Calculated properties

Crystal & Symmetry & Case & Theory & Work function [eV] \\
\hline
Ta4Ga2N & P4/mmm, no. 123 & (110) surface plane & r²SCAN & 3.78 \\
Rh3InSn & R-3m & (02-21) surface & r²SCAN & 4.58 \\